DFT results

We ran rev-vdW-DF2 on the decomposition of surface-bound CoH(PF₃)₂ to surface-bound CoH(PF₃) and PF₃ on silicon-terminated CoSi₂(111) and found that its Co-P distance in the transition state (breaking bond) is 2.61 Å, its magnitude of the transition state's imaginary frequency (rigid slab) is 67 cm-1, its net Bader charge on the adsorbate in the transition state is -0.64 e and its zero-point correction to the forward barrier is -0.01 eV.